Computed values

[LDA on r2SCAN+rVV10 geometries] vacuum-separated HfO2 (001) slab containing 6 cation planes and constructed from the non-centrosymmetric orthorhombic structure (space group Pca2_1), polar direction c, O exchanged for NH at a coverage of 1 per 26 Å² per face, face signs follow the as-cut polarization (remark: not checked against measurements; the film left that phase as it relaxed, and what it became depends on the search; rough, as the bare film leaves this phase): energy change from the bare film (per O replaced by NH, taking up NH3 and giving off H2O, negative if favorable) = 1.069 eV